Q: What does GGA-PBEsol give for B1 ZnO (shear strain of +1.8% between the [110] and [001] directions)?
A: The lowest optical phonon at the zone centre (negative if imaginary) is 235.0 cm⁻¹.

Task: estimate the HISS result for Pb2SeTe (space group Pmm2).
Answer: lowest optical phonon at the zone centre (negative if imaginary) -47.12 cm⁻¹